Computed values

| Formula | Space group | System | Functional | Remark | Result |
|---|---|---|---|---|---|
| tetragonal Ba₂TiSnO₆ | P4/mmm | on the lattice of Ba2ZrSnO6 | DFT (PBEsol) | - | mean distance to the nearest neighbour 2.210 Å; mean distance from the Ti site to its 6 nearest neighbours 2.047 Å |
| HfRu4Ge3 | Pmmm | - | PBEsol+SOC | doubtful: it includes the strain energy of another functional's geometry | formation energy -0.43 eV/atom |
| Fe4Ir | I4/m | +2.4% biaxial strain in the (100) plane | MS1 | - | density of states within about 0.2 eV of the Fermi level 0.728 states/eV per atom; spin polarisation near the Fermi level 17.18 %; largest spin moment on one atom 2.657 μB |
| tetragonal Sc₅RhZn₄ | P4/mmm | - | r2SCAN meta-GGA | - | formation energy -0.55 eV/atom |
| triclinic As₂S₇ | P1̄ | - | r2SCAN+D3(BJ) | - | calculated smallest direct gap 1.470 eV |
| trigonal Hf₃Ta₂TiN₆ | P3m1 | - | MACE-MPA-0 (machine-learned potential) | - | volume 11.0 Å³/atom |
| orthorhombic Ti₂AuAg | Pmma | - | r2SCAN meta-GGA | - | density 9.881 g/cm³; mean distance to the nearest neighbour 2.730 Å; lattice constant a 4.640 Å; lattice constant b 4.639 Å; lattice constant c 6.255 Å; mean distance from the Ti site to its 14 nearest neighbours 2.981 Å |
| monoclinic Na₆H₄ClF | C2/m | - | optB88-vdW | - | electron effective mass 0.49 m_e |
| NbSe₂Cl₂ | - | 2D form, -1% uniaxial strain in its plane, at right angles to a shortest lattice vector | r2SCAN meta-GGA | - | energy relative to the unstrained cell 0.737 meV/atom; uniaxial stress, positive in tension -0.563 N/m |
| CaC2 | I4/mmm | - | GW (G0W0 from PBE) | - | calculated smallest direct gap 4.157 eV |
| tetragonal BaCdBiCl | P4/nmm | - | HSE06 hybrid DFT | doubtful | calculated smallest direct gap 0.237 eV |
| monoclinic In₂Ga₂Al₂AsN₅ | C2 | - | r2SCAN meta-GGA | - | volume 13.9 Å³/atom |